Calculated properties

formula & case & theory & remark & result \\
\hline
adsorbate-free InP(110) & reaction Si2H6(g) → SiH3* + SiH3* (dissociative adsorption; SiH3 goes to the In atom and SiH3 to the P atom) at two bonded surface atoms (bare In and bare P), periodic cell with a 1.47 nm² cross section & r2SCAN+rVV10 & charges from the smooth valence density & total Bader charge of the atoms that came from the gas (after the step, with any gaseous product gone) 0.42 e \\
bare (10-10) surface of wurtzite ZnO & etch step *ZnCl + HCl(g) → *ZnCl-Cl + H (on 1 O), where Cl is shared with Zn (HCl splitting its H-Cl bond; once the site has reacted with 1 HCl), periodic slab with a lateral area of 1.34 nm² & r2SCAN+rVV10 & charges from the smooth valence density & total QTAIM charge of the gas-derived atoms with the reaction products adsorbed 0.03 e \\